First-principles data

## In2Y [Imma]
DFT (r2SCAN) results
colour CIELAB (L*): 79
colour CIELAB (a*): -2
colour CIELAB (b*): -2
colour CIELAB (C*): 3

## VTi2Sc [P4/mmm]
DFT (r2SCAN) results
field gradient Vzz (Sc): -2.79 ×10²¹ V/m²
field gradient's asymmetry (Sc): 0.00
quadrupole coupling size (Sc): 14.8 MHz
highest NQR line (Sc): 3.18 MHz
field gradient Vzz (Ti): 0.13 ×10²¹ V/m²
field gradient's asymmetry (Ti): 0.00

## Ag2TlKCl6 [R3]
hybrid DFT (HSE06) results
computed band gap: 1.9 eV

## PrSO5H [P2_1/c]
DFT (r2SCAN) results
nearest neighbours (H–O): 0.97 Å
nearest neighbours (S–O): 1.46 Å
nearest neighbours (Pr–O): 2.42 Å

## Ba2HoCu3O6 [P4/mmm]
DFT (r2SCAN) results
electron density of states mass: 2.3 m_e
effective density of conduction states at 300 K: 8.9e+19 per cm³
distance to the next conduction band of its spin: 0.00 eV
hole mass: 3.1 m_e
hole density of states mass: 9.2 m_e
effective density of valence states at 300 K: 7e+20 per cm³

## LaY3In2 [Pmc21]
DFT (r2SCAN) results
field gradient Vzz (La): 9.32 ×10²¹ V/m²
field gradient's asymmetry (La): 0.09
quadrupole coupling size (La): 46.4 MHz
highest NQR line (La): 9.94 MHz

## CdRh3Zr2 [P-3m1]
DFT (r2SCAN) results
volume: 17 Å³ per atom

## Nb2CuLaO7Cl [P4/mmm]
DFT (r2SCAN) results
bulk modulus: 157 GPa

## indium vanadate [Pnc2]
r2SCAN shifted to the HSE06 gap results
onset of direct absorption at 1 per μm: 3.83 eV
computed onset above band gap: 0.14 eV
onset of direct absorption at 10 per μm: 3.95 eV
direct absorption at 589 nm: 0.00 per μm
efficiency of an ideal solar cell 0.5 μm thick by direct absorption: 0.2 %

## YCoGa3 [Pnma]
DFT (r2SCAN) results
states at the Fermi level: 0.43 per eV per atom

## KHf2S4 [P2/m]
r2SCAN+rVV10 results
field gradient Vzz (K): -2.11 ×10²¹ V/m²
field gradient's asymmetry (K): 0.81
quadrupole coupling size (K): 3.08 MHz
highest NQR line (K): 1.70 MHz

## In4Ag4Sr3 [Immm]
DFT (r2SCAN) results
shear modulus: 18.6 GPa
Young's modulus: 49.5 GPa
Poisson ratio: 0.33
density: 6.60 g/cm³
hydrostatic bulk modulus: 47.6 GPa
universal anisotropy index: 1.5

## Ir2MnLa2 [Immm]
DFT (r2SCAN) results
states at Fermi level with spin-orbit coupling: 0.68 per eV per atom
cohesive energy with spin-orbit coupling: 5.39 eV/atom

## AuY2N [Cmcm]
DFT (r2SCAN) results
volume: 19 Å³ per atom

## AgCuAsS4 [I-4]
hybrid DFT (HSE06) results
sizes of the largest moments within atomic spheres (Cu): 0.44 μB

## InY5Ge2 [I4/mcm]
DFT (r2SCAN) results
electrons outside the atoms per formula unit: 0.18

## LuAgC2O6 [C2/c]
DFT (r2SCAN) results
computed band gap: 3.6 eV

## Sr5Sn2P6 [Pbam]
r2SCAN+rVV10 results
electron density of states mass: 0.19 m_e
effective density of conduction states at 300 K: 2e+18 per cm³
distance to the next conduction band: 0.44 eV
hole mass: 0.63 m_e
hole density of states mass: 2.5 m_e
effective density of valence states at 300 K: 1e+20 per cm³

## IrZr2Sc [Immm], Ir-193 Moessbauer spectrometry
DFT (r2SCAN) results
isomer shift against Ir metal (Ir): 1.87 mm/s

## NaCu2CmF8 [I422]
r2SCAN+U results
nearest neighbours (Cu–F): 1.90 Å
nearest neighbours (Cm–F): 2.36 Å
nearest neighbours (Na–F): 2.41 Å

## Ag2RbAsSe4 [I222]
r2SCAN+rVV10 results
formation energy: -0.4 eV per atom

## CaSnS2 [P21/c]
DFT (r2SCAN) results
computed least direct gap with spin-orbit coupling: 1.16 eV

## Cu2EuBaTe2F2 [P4mm]
DFT (r2SCAN) results
net magnetic moment: 0.0 μB per atom

## CdTl2Cs2F6 [C2/m]
r2SCAN shifted to the HSE06 gap results
refractive index at 589 nm (nearly perpendicular to the bc plane): 1.66
refractive index at 589 nm (along b): 1.67
refractive index at 589 nm (at 3° from c): 1.68